Computed values

formula; case; functional; remark; quadrupole coupling C_Q of ¹⁷O [MHz]
amorphous InGaZnO₄ with a low mass density of 4.75 g cm⁻³; O atom (bonded to 2 In and 1 Zn at 2.06 to 2.09 Å), pristine, quenched model 4; LAK on r2SCAN geometries; "such values missed their lab check; a learned potential made the glass"; 5.95